DFT results

Formula	System	Theory	Remark	Result
bare tungsten(110)	WCl5 adsorbed on a full inhibitor layer of (dimethylamino)trimethylsilane (bound by SiMe3(NMe2) → SiC5H14N* + ½ H2; 2.0 per nm²), 1.48 nm² supercell, gas pressure 10 Pa	transition-state theory on optB88-vdW//r2SCAN+rVV10	not checked against measurements; the inhibitors move aside, over an unknown barrier; with estimated vibrations	lg θ_eq for molecular adsorption at 400 °C, with no reactions considered 0.0
hydroxylated m-ZrO₂(1̄11) with 4.5 bridging OH/nm²	H2O adsorbed on a full inhibitor layer of 3-hexyne (bound by hexyne + H* → C6H11*; 3.0 per nm²), 1.33 nm² supercell, gas pressure 10 Pa	transition-state theory on ωB97M-V//r2SCAN+rVV10	r2SCAN+rVV10 missed its lab check on layers' densities and losses	lg θ_eq for molecular adsorption at 250 °C, with no reactions considered -1.3
bare TiN(100)	bis(cyclopentadienyl)dimethylhafnium adsorbed, 1.16 nm² cell, gas at 10 Pa	transition-state theory on r2SCAN+rVV10	not checked against measurements	lg θ_eq for molecular adsorption at 250 °C, with no reactions considered -5.4
bare ruthenium(0001)	dicarbonyl(cyclopentadienyl)cobalt adsorbed on a full inhibitor layer of aniline (bound by aniline → C6H6N* + ½ H2; 1.9 per nm²), less one molecule per cell,, 1.57 nm² supercell, gas pressure 10 Pa	transition-state theory on rev-vdW-DF2//r2SCAN+rVV10	not checked against measurements; with estimated vibrations	lg θ_eq for molecular adsorption at 250 °C, with no reactions considered 0.0
amorphous TiO₂ surface with an OH density of 4.1 nm⁻²	MoOF4 adsorbed, 1.46 nm² supercell, gas pressure 10 Pa	transition-state theory on r2SCAN+rVV10	not checked against measurements; one patch of a glass that a learned potential made	lg θ_eq for molecular adsorption at 250 °C, with no reactions considered -0.7
bare copper(111)	Si2Cl6 adsorbed on a full inhibitor layer of butanethiol (bound by BuSH → C4H9S* + ½ H2; 6.1 per nm²), less one molecule per cell,, 1.48 nm² supercell, gas pressure 10 Pa	transition-state theory on rev-vdW-DF2//r2SCAN+rVV10	not checked against measurements; with estimated vibrations	lg θ_eq for molecular adsorption at 400 °C, with no reactions considered -9.9
bare molybdenum(110)	MoO2Cl2 adsorbed on a full inhibitor layer of hexanethiol (bound by HexSH → C6H13* + S* + ½ H2; 2.6 per nm²), 1.54 nm² supercell, gas pressure 10 Pa	transition-state theory on r2SCAN+rVV10	not checked against measurements; the inhibitors move aside, over an unknown barrier; with estimated vibrations	lg θ_eq for molecular adsorption at 400 °C, with no reactions considered 0.0
disordered RuO2 layer on Ru(0001), with 3.8 OH per nm² (a model of ruthenium's native oxide)	HfCl4 adsorbed on a full inhibitor layer of (dimethylamino)trimethylsilane (bound by SiMe3(NMe2) + H* → SiC3H9* + C2H7N; 2.5 per nm²), 1.57 nm² cell, gas at 10 Pa	transition-state theory on rev-vdW-DF2//r2SCAN+rVV10	not checked against measurements; its electronic state is in doubt; one patch of a glass that a learned potential made; with estimated vibrations	lg θ_eq for molecular adsorption at 250 °C, with no reactions considered -10.1
α-cristobalite SiO₂(101) (Si-H coverage 4.9 nm⁻²)	(dimethylamino)trimethylsilane adsorbed, 1.63 nm² supercell, gas pressure 10 Pa	transition-state theory on optB88-vdW//r2SCAN+rVV10	not checked against measurements	lg θ_eq for molecular adsorption at 250 °C, with no reactions considered -8.1
a-Si₃N₄ slab terminated by NH₂ (4.3 nm⁻²) and NH (4.3 nm⁻²)	acetic acid adsorbed, 1.16 nm² supercell, gas pressure 10 Pa	transition-state theory on r2SCAN+rVV10	not checked against measurements; one patch of a glass that a learned potential made; the slab has a lower form	lg θ_eq for molecular adsorption at 250 °C, with no reactions considered -4.6
amorphous HfO₂ surface with an OH density of 6.7 nm⁻²	tricarbonyl(trimethylenemethane)ruthenium adsorbed on a full inhibitor layer of butylphosphonic acid (bound by BuPO3H2 + OH* → PC4H10O3* + H2O; 3.3 per nm²), less one molecule per cell,, 1.19 nm² supercell, gas pressure 10 Pa	transition-state theory on rev-vdW-DF2//r2SCAN+rVV10	not checked against measurements; one patch of a glass that a learned potential made; with estimated vibrations	lg θ_eq for molecular adsorption at 250 °C, with no reactions considered -6.1
bare Rh(111)	H2 adsorbed, 0.99 nm² cell, gas at 10 Pa	transition-state theory on rev-vdW-DF2//r2SCAN+rVV10	this method missed its lab check on desorption; its electronic state is in doubt; r2SCAN+rVV10's magnetism here may be an artefact; the adsorbed molecule has a nearly broken bond	lg θ_eq for molecular adsorption at 250 °C, with no reactions considered -5.0
amorphous InGaZnO₄ surface with an OH density of 6.9 nm⁻²	MoO2Cl2 adsorbed on a full inhibitor layer of (dimethylamino)trimethylsilane (bound by SiMe3(NMe2) + H* → SiC3H9* + C2H7N; 3.4 per nm²), 1.16 nm² supercell, gas pressure 10 Pa	transition-state theory on HSE06-D3(BJ)//r2SCAN+rVV10	not checked against measurements; one patch of a glass that a learned potential made; the slab has a lower form; with estimated vibrations	lg θ_eq for molecular adsorption at 400 °C, with no reactions considered -10.2
amorphous Al₂O₃ surface with an OH density of 7.2 nm⁻²	H2 adsorbed on a full inhibitor layer of (dimethylamino)trimethylsilane (bound by SiMe3(NMe2) + H* → SiC3H9* + C2H7N; 2.7 per nm²), 1.11 nm² supercell, gas pressure 10 Pa	transition-state theory on optB88-vdW//r2SCAN+rVV10	r2SCAN+rVV10 missed its lab check on layers' densities and losses; one patch of a glass that a learned potential made; the slab has a lower form	lg θ_eq for molecular adsorption at 250 °C, with no reactions considered -6.7
native oxide of Co metal (wurtzite CoO(0001) model, 5.7 bridging OH groups per nm²)	(cyclopentadienyl)trimethoxohafnium adsorbed, 1.40 nm² supercell, gas pressure 10 Pa	transition-state theory on HSE06-D3(BJ)//r2SCAN+rVV10	not checked against measurements; includes a rearrangement of the surface	lg θ_eq for molecular adsorption at 250 °C, with no reactions considered -0.9
bare Si0.5Ge0.5(100), with buckled dimers (p(2×2))	GeCl4 adsorbed, 1.22 nm² cell, gas at 10 Pa	transition-state theory on HSE06-D3(BJ)//r2SCAN+rVV10	not checked against measurements; one random arrangement of the alloy	lg θ_eq for molecular adsorption at 250 °C, with no reactions considered -6.0